Calculated properties

MACE-MPA-0 (machine-learned potential) run on Sn2Si3Ge5 in Cm, Bi substituting for Sn (site 2 of 2), 1 in 6 finished: substitutional energy = 0.6 eV